Calculated properties

IrSn2 in Fm-3m, Nb incorporated on the Sn sublattice (Nb_Sn), 1-in-16 replacement | PBEsol+DMFT | largest paramagnetic-state d-shell local moment at long times 0.064 Bohr magnetons | maximum equal-time d-shell moment 1.708 Bohr magnetons
MnCoGe in P6_3/mmc, (10-10)-oriented surface, slab thickness = 3.5 Å | PBEsol+DMFT | largest paramagnetic-state d-shell local moment at long times 3.349 Bohr magnetons | maximum equal-time d-shell moment 3.546 Bohr magnetons
NaFeF3 in Pnma, (100)-oriented surface, slab thickness = 8.5 Å | PBEsol+DMFT | largest paramagnetic-state d-shell local moment at long times 3.918 Bohr magnetons | maximum equal-time d-shell moment 3.929 Bohr magnetons
ScHfRhCo in F-43m, (110) surface, 4.5 Å film | PBEsol+DMFT | largest paramagnetic-state d-shell local moment at long times 0.188 Bohr magnetons | maximum equal-time d-shell moment 1.442 Bohr magnetons | mass enhancement factor 1.188
CoAg2Al2 in I4mm, In incorporated on the Al sublattice (In_Al) (12-fold site), 1-in-10 replacement | PBEsol+DMFT | largest paramagnetic-state d-shell local moment at long times 0.476 Bohr magnetons | maximum equal-time d-shell moment 1.422 Bohr magnetons
Ni18Al4GaSi in I4/mmm | PBEsol+DMFT | largest paramagnetic-state d-shell local moment at long times 0.153 Bohr magnetons | maximum equal-time d-shell moment 1.007 Bohr magnetons | mass enhancement factor 1.629
V4Au2CN in P-3m1 | PBEsol+DMFT | largest paramagnetic-state d-shell local moment at long times 0.195 Bohr magnetons | maximum equal-time d-shell moment 1.853 Bohr magnetons | mass enhancement factor 1.277
FeIr4Zn in P4/mmm, (110)-oriented surface, slab thickness = 7.6 Å | PBEsol+DMFT (remark: not the ground state) | largest paramagnetic-state d-shell local moment at long times 2.202 Bohr magnetons | maximum equal-time d-shell moment 2.601 Bohr magnetons
Heusler FeCo2Ge, Ga incorporated on the Co sublattice (Ga_Co), 1-in-16 replacement | PBEsol+DMFT | largest paramagnetic-state d-shell local moment at long times 2.559 Bohr magnetons | maximum equal-time d-shell moment 2.748 Bohr magnetons
RuSn2 in I4/mcm | PBEsol+DMFT | largest paramagnetic-state d-shell local moment at long times 0.128 Bohr magnetons | maximum equal-time d-shell moment 1.456 Bohr magnetons | mass enhancement factor 1.136
NbSnTe2SSe in Pm | PBEsol+DMFT | largest paramagnetic-state d-shell local moment at long times 0.161 Bohr magnetons | maximum equal-time d-shell moment 1.729 Bohr magnetons | mass enhancement factor 1.086
NaMoCl6 in R-3, neutral Na-on-Mo antisite defect (Na_Mo), supercell of 32 atoms | PBEsol+DMFT | largest paramagnetic-state d-shell local moment at long times 0.152 Bohr magnetons | maximum equal-time d-shell moment 1.736 Bohr magnetons